Computed values

MgCdO2 (P4/nmm) by DFT (LDA) → theoretical lowest direct band-gap energy E_dir 1.679 eV
SnO (Pca21) by rev-vdW-DF2 → me* 0.51 m₀